Computed values

Al(CH3)2 adsorbed on the Al-terminated Ni2Al3(10-11) surface | rev-vdW-DF2 (remark: this method missed its lab check) | formation energy (against Al(s), CH4(g) and H2(g)): 0.44 eV